Computed values

When gaseous PbOF (name: fluorooxolead) is calculated with ωB97M-V//ωB97X-D3(BJ) (remark: not checked against measurements; unsure, as CCSD(T) disagrees), the EA_v is 2.34 eV.
When gaseous IrO2Cl2 (name: dichlorodioxoiridium) is calculated with ωB97M-V//ωB97X-D3(BJ) (remark: not checked against measurements), the EA_v is 3.07 eV.
We ran r²SCAN-D4//ωB97X-D3(BJ) on gaseous NbI (name: niobium monoiodide) (remark: not checked against measurements; probably a little low, as the bonds to iodine come out too short) and found that its EA_v is 1.24 eV.
When gaseous ReOBr (name: bromooxorhenium) is calculated with B2GP-PLYP-D3(BJ)//ωB97X-D3(BJ) (remark: not checked against measurements; spin-contaminated), the EA_v is 1.75 eV.
When gaseous AlH2Cl (name: chlorodihydridoaluminium) is calculated with B2GP-PLYP-D3(BJ)//ωB97X-D3(BJ) (remark: not checked against measurements), the EA_v is 0.02 eV, the adiabatic EA is 0.54 eV and the negative-ion vertical detachment energy is 1.44 eV.
We ran B2GP-PLYP-D3(BJ)//ωB97X-D3(BJ) on gaseous Co(tBu-dad) (name: (1,4-di-tert-butyl-1,4-diazabutadiene)cobalt) (remark: not checked against measurements; a ground state's spin is unsure; not a one-electron transition, so may not be a spectrum's first strong band) and found that its EA_v is 0.35 eV.
We ran PBE0-D3(BJ)//ωB97X-D3(BJ) on gaseous AlH2I (name: dihydridoiodoaluminium) (remark: not checked against measurements) and found that its EA_v is 0.44 eV, its adiabatic EA is 0.99 eV and its negative-ion vertical detachment energy is 1.80 eV.
We ran PBE0-D3(BJ)//ωB97X-D3(BJ) on gaseous GeClI (name: chloroiodogermylene) (remark: not checked against measurements; probably a little low, as the bonds to iodine come out too short) and found that its EA_v is 1.44 eV and its negative-ion vertical detachment energy is 1.83 eV.